DFT results

Task: estimate the PBEsol+DMFT result for cubic Co2 Fe1 Pb1 (space group Fm3̄m).
Answer: largest lasting moment of a d shell in the paramagnet 2.680 μB and largest instantaneous moment of a d shell 2.832 μB

Task: estimate the PBEsol+DMFT result for monoclinic C5 Ca4 Fe1 Ni2 (space group C2/m) (biaxial ε_∥ = -3%, (001) plane) (remark: not the ground state).
Answer: largest lasting moment of a d shell in the paramagnet 1.393 μB, largest instantaneous moment of a d shell 2.032 μB and mass enhancement of the quasiparticles 2.591

Task: estimate the PBEsol+DMFT result for tetragonal Al2 Fe6 N1 (space group P4/mmm).
Answer: largest lasting moment of a d shell in the paramagnet 1.592 μB, largest instantaneous moment of a d shell 2.217 μB and mass enhancement of the quasiparticles 3.163

Q: What does PBEsol+DMFT give for trigonal Mn1 Mo1 Te4 (space group P3̄m1)?
A: The largest lasting moment of a d shell in the paramagnet is 3.116 μB and the largest instantaneous moment of a d shell is 3.350 μB.